Compound  System  Functional  Remark  Result
clean (0001) surface of ruthenium  reaction aniline → C6H6N* + H* (by C-H scission), A = 1.01 nm², P = 10 Pa  transition-state theory on rev-vdW-DF2//r2SCAN+rVV10  this method missed its lab check on sticking probabilities  base-10 logarithm of the unimolecular rate constant from the adsorbed state in s⁻¹ at 250 °C 5.7
clean (110) surface of molybdenum  reaction Hf(NMe2)4 → Hf(NMe2)3* + NMe2* (Hf(NMe2)4 = tetrakis(dimethylamido)hafnium) at a full inhibitor layer of butanethiol (bound by BuSH → C4H9S* + ½ H2; 5.9 per nm²), A = 1.54 nm², P = 10 Pa  transition-state theory on rev-vdW-DF2//r2SCAN+rVV10  not checked against measurements; a surface atom is drawn up, over an unknown barrier; from a constrained structure, not a true saddle; with estimated vibrations  base-10 logarithm of the unimolecular rate constant from the adsorbed state in s⁻¹ at 250 °C -63.0
OH-terminated amorphous Al2O3 (7.2 OH nm⁻²)  reaction O-H* + MoCl5 → O-MoCl4* + HCl at a full inhibitor layer of isopropanol (bound by iPrOH + OH* → C3H7O* + H2O; 3.6 per nm²), less one molecule per cell,, A = 1.11 nm², P = 10 Pa  transition-state theory on HSE06-D3(BJ)//r2SCAN+rVV10  not checked against measurements; one patch of a glass that a learned potential made; the slab has a lower form; with estimated vibrations  base-10 logarithm of the unimolecular rate constant from the adsorbed state in s⁻¹ at 400 °C 7.9
a-Si3N4 with 4.3 NH2/nm² and 4.3 NH/nm²  reaction [C5HF6O2]* + Hf(NMe2)4 → NMe2* + [C5HF6O2]Hf(NMe2)3 (Hf(NMe2)4 = tetrakis(dimethylamido)hafnium) at a full inhibitor layer of hexafluoroacetylacetone (enol) (bound by Hhfac + NH2* → C5HO2F6* + NH3; 1.7 per nm²), less one molecule per cell,, A = 1.16 nm², P = 10 Pa  transition-state theory on HSE06-D3(BJ)//r2SCAN+rVV10  not checked against measurements; from a constrained structure, not a true saddle; its edge-sharing tetrahedra may be unusually reactive; one patch of a glass that a learned potential made; the slab has a lower form; with estimated vibrations  base-10 logarithm of the unimolecular rate constant from the adsorbed state in s⁻¹ at 250 °C -16.9
OH-terminated amorphous SiO2 (4.1 OH nm⁻²)  reaction O-H* + Ru(cymene)(chd) → O-Ru(chd)(cymene·H)* (Ru(cymene)(chd) = (1,3-cyclohexadiene)(p-cymene)ruthenium), A = 1.45 nm², P = 10 Pa  transition-state theory on HSE06-D3(BJ)//r2SCAN+rVV10  r2SCAN+rVV10 missed its lab check on sticking probabilities; a lower path may exist; one patch of a glass that a learned potential made; the adsorbed and transition states count from slightly different forms of the surface; the reference surface relaxed to a lower form; the slab has a lower form; with estimated vibrations  base-10 logarithm of the unimolecular rate constant from the adsorbed state in s⁻¹ at 250 °C -2.7
pristine TiN(100)  reaction Ru(chd)(CO)3 → C9H7O3Ru* + H* (by C-H scission, on the surface's metal atoms; Ru(chd)(CO)3 = tricarbonyl(1,3-cyclohexadiene)ruthenium) at a full inhibitor layer of pyridine (bound by pyridine → C5H4N* + ½ H2; 4.5 per nm²), A = 1.78 nm², P = 10 Pa  transition-state theory on optB88-vdW//r2SCAN+rVV10  not checked against measurements; from a constrained structure, not a true saddle; its electronic state is in doubt; with estimated vibrations  base-10 logarithm of the unimolecular rate constant from the adsorbed state in s⁻¹ at 250 °C -21.0
bare Cu(111)  reaction [C4H9S]* + Zr(NMe2)4 → NMe2* + [C4H9S]Zr(NMe2)3* (Zr(NMe2)4 = tetrakis(dimethylamido)zirconium) at a full inhibitor layer of butanethiol (bound by BuSH → C4H9S* + ½ H2; 6.1 per nm²), 1.48 nm² cell, gas at 10 Pa  transition-state theory on optB88-vdW//r2SCAN+rVV10  not checked against measurements; a higher saddle may lie on the way; a surface atom is drawn up, over an unknown barrier; an inhibitor lifts off the surface, over an unknown barrier; from a constrained structure, not a true saddle; with estimated vibrations  base-10 logarithm of the unimolecular rate constant from the adsorbed state in s⁻¹ at 250 °C -11.4
clean (110) surface of tungsten  reaction Hf(NMe2)4 → Hf(NMe2)3* + NMe2* (Hf(NMe2)4 = tetrakis(dimethylamido)hafnium) at a full inhibitor layer of isopropanol (bound by iPrOH → C3H7O* + ½ H2; 4.0 per nm²), less one molecule per cell,, A = 1.48 nm², P = 10 Pa  transition-state theory on optB88-vdW//r2SCAN+rVV10  not checked against measurements; the inhibitors move aside, over an unknown barrier; with estimated vibrations  base-10 logarithm of the unimolecular rate constant from the adsorbed state in s⁻¹ at 250 °C -8.3
OH-terminated amorphous HfO2 (6.7 OH nm⁻²)  reaction O-[C6H11]* + HfCp(NMe2)3 → O-Hf(C5H5)(NMe2)2* + [C6H11]NMe2 (HfCp(NMe2)3 = (cyclopentadienyl)tris(dimethylamido)hafnium) at a full inhibitor layer of 3-hexyne (bound by hexyne + H* → C6H11*; 2.5 per nm²), A = 1.19 nm², P = 10 Pa  transition-state theory on HSE06-D3(BJ)//r2SCAN+rVV10  not checked against measurements; a higher saddle may lie on the way; an unconfirmed saddle; one patch of a glass that a learned potential made; with estimated vibrations  base-10 logarithm of the unimolecular rate constant from the adsorbed state in s⁻¹ at 250 °C -16.4
amorphous Si2N2O with 1.7 NH2, 3.4 OH and 3.4 NH per nm²  reaction aniline → NHPh* + H* (by N-H scission, opening one of the surface's Si-N bonds), 1.18 nm² cell, gas at 10 Pa  transition-state theory on HSE06-D3(BJ)//r2SCAN+rVV10  r2SCAN+rVV10 missed its lab check on sticking probabilities; its edge-sharing tetrahedra may be unusually reactive; one patch of a glass that a learned potential made; the slab has a lower form; with estimated vibrations  base-10 logarithm of the unimolecular rate constant from the adsorbed state in s⁻¹ at 250 °C -4.1
bare NiAl(110)  reaction MoO2Cl2 → MoOCl2* + O*, 0.92 nm² cell, gas at 10 Pa  transition-state theory on rev-vdW-DF2//r2SCAN+rVV10  this method missed its lab check on sticking probabilities; a structure isn't fully relaxed; other bonds change too; with estimated vibrations  base-10 logarithm of the unimolecular rate constant from the adsorbed state in s⁻¹ at 250 °C 5.8
OH-terminated a-MoO3 (4.1 OH/nm²) as a model for molybdenum native oxide  reaction Hf(NMe2)4 → Hf(NMe2)3* + NMe2* (Hf(NMe2)4 = tetrakis(dimethylamido)hafnium) at a full inhibitor layer of acetic acid (bound by AcOH + OH* → C2H3O2* + H2O; 4.1 per nm²), A = 1.46 nm², P = 10 Pa  transition-state theory on optB88-vdW//r2SCAN+rVV10  not checked against measurements; a lower path may exist; from a constrained structure, not a true saddle; includes a rearrangement of the surface; one patch of a glass that a learned potential made; other bonds change too; the reference layer relaxed to a lower form; with estimated vibrations  base-10 logarithm of the unimolecular rate constant from the adsorbed state in s⁻¹ at 250 °C 7.4